First-principles data

Si(100)-(2×1):H,NH2 with one of each on every dimer and all NH2 along the same edge of the row, surface N atom (bonded to H and Si, and to Si of the adsorbate; donating an H bond to N; level with the adsorbate-free surface's top heavy atom) beside the adsorbed product of the step N-H* + SiMe3(NMe2) → N-SiMe3* + HNMe2, coverage 0.85 per nm² | PBEsol ΔSCF on r²SCAN+rVV10 geometries (remark: its lab check passed, but had no case like this; the product may have lower forms) | N 1s core-level binding energy (CLBE, from the surface's pre-adsorption vacuum level, aligned to one measured peak) 401.53 eV
zinc-blende SiGe in F-43m, Pd on Si's site, an ordered alloy, in its lowest form at each charge | DFT-HSE06 (remark: the same atoms are lower as another defect; the spin is unsure; not checked against measurements) | V_rel (q = 0) 0.4 Å3 | lowest (most negative or least positive) strain derivative of the formation energy among defect orientations, (001) biaxial tension, q = 0 -81 meV/% | max. slope of formation energy vs. (001) biaxial tensile strain across orientational variants of the defect, charge 0 155 meV/% | minimum ∂E_form/∂ε over orientations, uniaxial tension along [110] with lateral relaxation, charge state 0 -39 meV/% | strain derivative of the defect formation energy for uniaxial stress along [110] (tensile strain positive), charge state 0, maximum over defect orientations 75 meV/%
amorphous 5:1:3 indium-gallium-zinc oxide, O atom (neighbours Ga at 1.89 Å (which has 4 O), Zn at 2.10 Å (4 O), In at 2.24 Å (6 O), In at 2.27 Å (6 O)), defect-free, quenched sample 3, 1 eV broadening, energy scale calibrated to ZnO's measured peak | r²SCAN with half a core hole (remark: such values missed their lab check; a learned potential made the glass) | O K-edge XANES onset energy at σ = 0.25 Mb 531.88 eV | centre of gravity of the oxygen K-edge X-ray absorption spectrum over 528–548 eV 538.48 eV | E_peak (O K-edge XAS, peak 1 of 2) 534.9 eV | O K-edge XAS peak position (peak 2 of 2) 538.2 eV
carbon–potassium neutral-atom pair in isolation, lowest electronic state found, head-on collision, by centre-of-mass energy | scalar-relativistic Hartree-Fock (remark: not checked against measurements) | distance of closest approach at 1 eV 1.882 Å | distance of closest approach at 3 eV 1.711 Å | distance of closest approach at 10 eV 1.301 Å | distance of closest approach at 30 eV 0.996 Å | distance of closest approach at 100 eV 0.747 Å | distance of closest approach at 300 eV 0.522 Å
CH4* on Al/Ir-terminated IrAl(110) | rev-vdW-DF2 | adsorbate C–H bond length 1.10 Å
gaseous Ge(O)Me2, name: dimethyloxogermanium | r²SCAN-D4//ωB97X-D3(BJ) (remark: not checked against measurements) | vertical ionization potential 8.97 eV | adiabatic ionization energy 8.70 eV | EA_ad 0.78 eV | vertical photodetachment energy of the anion 1.60 eV
charge-compensated Ca-doped tetragonal Hf0.5Zr0.5O2 (P42/nmc) with Ca on 3.12% of cation sites and vacancies on 1.56% of O sites, clamped to the polar phase's (111) plane at -1% biaxial strain, in its own lowest orientation, one quasi-random Zr16Hf15CaO63 cell | DFT-r2SCAN (remark: not checked against measurements; the tetragonal cell is distorted, and is tetragonal only on average) | orientationally averaged ε∞ 4.83
gaseous OsCl, name: osmium monochloride | r²SCAN-D4//ωB97X-D3(BJ) | sextet–quartet electronic energy gap, E(sextet) − E(quartet) 0.21 eV
CH3I(ads) → CH3(ads) + I(ads) on Al-terminated Al3Ta(110) | RPBE//rev-vdW-DF2 (remark: not checked against measurements) | ΔEr (each adsorbed species calculated separately) -1.59 eV
single hafnium solute atom on a substitutional site 4.3 Å below the (111) surface of rhodium | BEEF-vdW on rescaled rev-vdW-DF2 geometries (remark: the same calculation in rev-vdW-DF2 missed its lab check on pure metals) | formation energy of substitutional Hf on the Rh site (referenced to the elemental solids) -2.46 eV
rutile SnO2, aluminum dopant on a tin site, in its lowest form at each charge | DFT-r2SCAN (remark: not checked against measurements) | relaxation volume (charge state -1, electron reservoir at the VBM) -7.6 Å3 | defect relaxation volume in charge state -1 at EF = E_CBM -16.2 Å3 | ∂E^f/∂ε_biax, (001) plane, tensile ε > 0, q = -1, EF = VBM 78 meV/% | formation energy change per unit tensile strain under [100] uniaxial stress, q = -1, EF at the valence band maximum 16 meV/%
the aqueous cleavage of the Si-N bond of Si(NH2)3-NHSi(CH3)3 (a cluster model of SiCN) by HF, 3 further explicit waters, etchant at 1 mol/L, associative path | PBE0-D3(BJ)/SMD//B3LYP-D4 (remark: this method missed its lab check) | relative Gibbs energy of the pre-reactive complex (25 °C, separated reactants as zero) -14.1 kJ mol⁻¹ | ΔG of TS1 for Si-F bond formation at 25 °C with respect to the separate reactants 10.0 kJ mol⁻¹ | ΔG for forming the first intermediate, an adduct, from the separate reactants at 25 °C -47.0 kJ mol⁻¹ | Gibbs energy ΔG of the 2nd intermediate (addition complex) relative to the infinitely separated reactants at 25 °C -13.7 kJ mol⁻¹ | Gibbs free energy of TS3 (H transfer) relative to the separated reactants at 25 °C 0.5 kJ mol⁻¹ | Int3 adduct free energy vs. free reactants (25 °C) -19.4 kJ mol⁻¹
clean W(110) surface, HfCl4 adsorbed on a full inhibitor layer of butanal (bound by butanal → C4H7O* + ½ H2; 4.0 per nm²), less one molecule per cell,, 1.48 nm² cell, gas at 10 Pa | transition-state theory on r²SCAN+rVV10 (remark: not checked against measurements; with estimated vibrations) | base-10 logarithm of the equilibrium fractional coverage of the intact adsorbate at 250 °C, without reactions 0.0
perovskite-type SrTiO3/LaScO3 superlattice with (111) interfaces, 2 and 2 cation planes in turn, stress-free, space group P1, pseudocubic axes a ≤ b ≤ c | r²SCAN+rVV10 (remark: not checked against measurements) | cell length a 3.966 Å | b 3.973 Å | c-axis lattice constant 3.977 Å | V/f.u. 62.66 Å3 | average bond angle at the anions bridging octahedra 157.9 °
amorphous HfO2 surface with an OH density of 6.7 nm⁻², full inhibitor layer of 1,2-ethanedithiol (bound by ethanedithiol + OH* → C2H5S2* + H2O), 1.19 nm² cell, 3.3 molecules per nm² | optB88-vdW//r²SCAN+rVV10 (remark: r2SCAN+rVV10 missed its lab check on layers' densities and losses; one patch of a glass that a learned potential made; the full layer is unfavourable at 200 °C and 100 Pa) | reaction energy per molecule, averaged over the layer -0.21 eV | ΔE_rxn for re-adsorbing the most weakly bound molecule 0.12 eV
amorphous SiO2 with a surface Si-CH3 density of 4.1 nm⁻², surface Si atom (bonded to 2 O and C, and to F of the adsorbate; 0.4 Å below the adsorbate-free surface's top heavy atom) beside reacted XeF2 (split into Xe (with no bond to the surface), CH3F (with CH3 from the slab, with no bond to the surface) and F (on Si)), coverage 0.69 per nm² | r²SCAN ΔSCF on r²SCAN+rVV10 geometries (remark: its lab check passed, but had no case like this; one small patch, and a learned potential made the glass; other products may be lower) | Si 2p3/2 core-level binding energy (CLBE, from the surface's pre-adsorption vacuum level, aligned to one measured peak) 107.82 eV | Si 2p3/2 BE shift from the substrate signal -0.27 eV | Si 2p3/2 initial-state shift vs. the substrate line -0.49 eV | ΔBE_final(Si 2p3/2) vs. substrate peak 0.22 eV
amorphous 2:1:3 indium-gallium-zinc oxide, O atom (bonded to 2 In and 2 Zn; 3.69 Å from the defect) at interstitial H (charge -1; as a hydroxyl; nearest metals Zn at 2.4 Å, Zn at 2.6 Å, In at 2.7 Å, In at 2.7 Å and Zn at 2.8 Å) | DFT-r2SCAN (remark: not checked against measurements; a learned potential made the glass; it may ionize in a larger cell; metals trap two of the electrons, and in HSE06 such forms are almost never as stable as charge +1; includes a lasting rearrangement of the glass; without the cell's charged background, about 0.2 eV higher per unit of positive charge; with the core hole its sign may differ) | initial-state ΔBE(O 1s) vs. the O mean in the defect-free film 0.22 eV | initial-state O 1s core-level binding energy shift relative to the same atom in the defect-free structure -0.14 eV
F atom transfer from adsorbed MoF3 to the Si-terminated (112) surface of tetragonal MoSi2, leaving MoF2* | r²SCAN+rVV10//rev-vdW-DF2 (remark: the same calculation in rev-vdW-DF2 missed its lab check; further bonds break past the saddle) | intrinsic activation energy of the surface step, from the adsorbed reactant 0.10 eV
aqueous cleavage of the Si-O bond of Si(OSiH3)2(SiH3)-OSiH3 (a cluster model of silicon's native oxide) by water, 3 further explicit waters, in pure water, associative path | PBE0-D3(BJ)/SMD//B3LYP-D4 (remark: this method missed its lab check) | activation free energy at 25 °C (largest rise from the reactants or any earlier minimum) 91.2 kJ mol⁻¹ | log10 of the Eyring rate constant per bond (s⁻¹) in pure water at 25 °C -3.2
N occupying the oxygen site in amorphous 2:1:1 In-Ga-Zn oxide, at an O site originally bonded to Zn at 1.92 Å, Zn at 2.02 Å, In at 2.09 Å, In at 2.15 Å | DD-PBE0 (remark: a learned potential made the glass; not checked against measurements, and a related check on crystals missed; a single hole may be bound too weakly; one site in one model) | E_CBM - E(1+/0) 0.95 eV | E_CBM - E(0/1-) 1.50 eV | E(1+/0) - E_VBM 2.12 eV | E(0/1-) - E_VBM 1.57 eV
I-atom loss on electron ionization of gaseous SiClBrI2 (products: SiClBrI⁺ + I + 2 e⁻) | CCSD(T)//ωB97X-D3(BJ) (remark: not checked against measurements) | thermochemical threshold at 0 K 10.40 eV
substitutional N_O in the a-HfO2-based stack between W(110) electrodes, O excess 6.2 nm⁻², 1.3 Å from the electrode's outer plane at interface 1, at a site bonded to 1 Hf + 2 W, 8.8×10¹³ per cm² | LAK (remark: one site in one model; not checked against measurements) | formation energy with EF at the electrode Fermi level, relative to N2 and O2 molecules 2.16 eV
clean Ru(0001) surface, C atom (in C4H9S; bonded to 3 H and C) of reacted BuSH (split into C4H9S (on Ru) and H (on Ru)), coverage 0.99 per nm² | r²SCAN ΔSCF on r²SCAN+rVV10 geometries (remark: not checked against measurements; other products may be lower) | core-level C 1s binding-energy shift (relative to C bonded to 3 H and C in gaseous BuSH, after adding the adsorbate-free surface's work function) -1.03 eV | initial-state part of the C 1s shift (relative to C bonded to 3 H and C in gaseous BuSH, after adding the adsorbate-free surface's work function) 0.84 eV | final-state (screening) part of the C 1s shift (relative to C bonded to 3 H and C in gaseous BuSH, after adding the adsorbate-free surface's work function) -1.87 eV
anatase-phase TiO2 with 1 Ti replaced by Nd and 1 O replaced by F in a cell of 8 formula units, lowest arrangement found, stress-free, space group Cm | DFT-PBEsol (remark: not checked against measurements) | lowest optical phonon frequency at q = 0 (24-atom cell, no non-analytic correction) 27 cm^-1 | highest long-wavelength optical phonon frequency (24-atom cell, no longitudinal-transverse splitting) 814 cm^-1
AlN(0001) surface with 75% of the surface Al sites terminated by OH and 25% by H2O, band of the torsion of OH2 bonded to Al (mixed with the Al-O stretch of OH bonded to Al; bend of OH bonded to Al; one mode per cell), 1.0 nm² cell | DFT-PBEsol (remark: not checked against measurements; the slab has an unscreened polarization field) | absolute IR intensity A per cell (E-field perpendicular to the surface) 4.9 km/mol
substitutional Pt at a top-layer Ni site of the Ni-terminated δ-Ni2Si(100) surface, axes b < a < c | RPBE on rescaled rev-vdW-DF2 geometries (remark: the same calculation in rev-vdW-DF2 missed its lab check on pure metals; the clean slab may be magnetic; run without spin, though it may be magnetic) | ΔE for host + Pt(s) → host with Pt replacing one Ni + Ni(s, ferromagnetic) -0.43 eV
rock-salt MgO with 4 Be for Mg in 16 formula units, one quasi-random cell, (111) film at +2% biaxial strain, space group P1, pseudocubic axes a ≤ b ≤ c, single domain at 0 K and fixed strain | r²SCAN+rVV10 with PBEsol's Born charges and ε∞ (remark: this method missed its lab check; for one orientation of the dopants; r2SCAN+rVV10 misses the rise in permittivity seen in real (Be,Mg)O films) | smallest principal component of the static permittivity tensor 9.27 | principal static dielectric constant ε2 (ε1 ≤ ε2 ≤ ε3) 9.82 | highest principal value of the static permittivity tensor 11.4
solution reaction HCl + Ti(NH2)3(NHTi(NH2)3) → TiCl(NH2)3 + Ti(NH2)4 (solvent: water), undissociated molecules at 1 mol/L in pure water, no explicit solvent | ωB97M-V/C-PCM//B3LYP-D4 (remark: checked against only a few measurements) | reaction free energy at 25 °C -93.9 kJ mol⁻¹
CO2* on O-precovered Ir(111), 9.7 O nm⁻², 1.03 nm² cell | r²SCAN+rVV10//rev-vdW-DF2 (remark: the same calculation in rev-vdW-DF2 missed its lab check on clean surfaces; the search may have missed a lower arrangement of the layer) | adsorption energy E_ads (negative = bound) -0.30 eV | adsorption energy relative to that on the clean surface (positive = destabilized) -0.04 eV
cubic BAs, iron interstitial | DFT-HSE06 (remark: a lower state may be missing; this method missed its lab check on levels) | no-phonon line energy for electron trapping by the defect in charge state +1 1.16 eV | E_rel (e⁻ capture at q = +1) 0.10 eV | average vibrational quantum for electron capture by a centre of charge +1 50 meV | lower bound on the Huang–Rhys factor S for electron capture in charge state +1 2.0 | classical barrier for nonradiative electron capture in the +1 charge state 2.86 eV | vertical emission energy for radiative electron capture by the +1 state 1.06 eV
diffusion of the Al self-interstitial along the coincidence interface of CoAl(110) with Si-terminated 3C-SiC(111), matched at 8:11 surface cells, rotated by 12.4°, SiC strained by 3.1% and -3.3% | DFT-PBEsol (remark: the same calculation in r2SCAN missed its lab check; an idealized interface; metastable, as the host can rebuild around the defect; not relaxed in its magnetic state; may depend on the cell's width; the interface was relaxed in a higher electronic state) | barrier height for diffusive migration along [001] 1.62 eV
Ge(100) slab with Cl surface coverage of 3.1 atoms per square nanometre, built from the bare p(2×2) surface with buckled dimers, removal of one surface atom as GeCl(g), 1.28 nm² cell | RPBE//r²SCAN+rVV10 (remark: not checked against measurements; an upper bound) | lowest-energy removal cost among the sites examined, any ligands taken off the surface 3.27 eV